Calculated properties

When HfS2 (P-3m1) with P on 1.04% of the S sites (3.1×10²⁰ cm⁻³) (bulk layered crystal, periodic array of neutral dopants, at the undoped r2SCAN+rVV10 lattice, no spin-orbit coupling) is calculated with TASK on r2SCAN+rVV10 geometries (remark: not checked against measurements), the doping-induced valence band edge shift (aligned at the host cores) is 0.024 eV, the valence-band-edge spectral weight after doping is 59 %, the proportion of the VBM wavefunction residing on P is 7.0 %, the VBM spin splitting (minority − majority) is -0.042 eV, the change in CBM energy due to doping, with the host atom cores as reference is 0.009 eV and the remaining spectral weight at the bottom of the conduction band is 100 %.